First-principles data

Task: estimate the r2SCAN+rVV10 result for a shorted FeCAP made of (111)-oriented Pca21 ZrO<sub>2</sub> and Ru(0001) electrodes (6 cation planes thick, hcp Ru strained to fit the film, abrupt single-domain model, polarization counted from cubic fluorite, with 1/2 F added for each outermost cation at its top interface, polarized away from the top interface) (remark: not checked against measurements).
Answer: change in conduction band offset at the top electrode relative to the stoichiometric interface 0.06 eV

Q: What does PBEsol on HSE06 geometries give for the complex formed by zirconium on the lanthanum site and an oxygen monovacancy in hexagonal La<sub>2</sub>O<sub>3</sub> (charge 0, spin 1/2, on the O site with 4 La at a mean 2.39 Å, about Cs symmetry, nucleus: La with 7 O at 2.37 to 2.77 Å, 5.04 Å from the atom with the most spin) (remark: this charge is never the stable one)?
A: The integrated spin magnetization in the atom's Voronoi volume is 0.040 electrons.

Q: What does TASK give for an O vacancy in the interface region of SiO<sub>2</sub> on relaxed Si<sub>0.25</sub>Ge<sub>0.75</sub>(001) (4.0 Å from interface 1 in a-SiO<sub>2</sub>, coordinated by 2 Si) (remark: one site in one model; one charge is only metastable; the same calculation in HSE06 missed its lab check)?
A: The Fermi level position above the Si<sub>0.25</sub>Ge<sub>0.75</sub> VBM where the stable charge state changes between +1 and 0 is -3.26 eV.

Task: estimate the r2SCAN meta-GGA result for F bound to the C vacancy in WC (space group P-6m2, no. 187) (F coordination: 6 W + 8 C, incl. E<sub>f</sub> of the C vacancy, μ_F from F<sub>2</sub>(g), μ_C from elemental C) (remark: not checked against measurements).
Answer: solution energy E<sub>sol</sub> excluding zero-point energy 0.36 eV and dissolution energy including zero-point vibrational energy 0.39 eV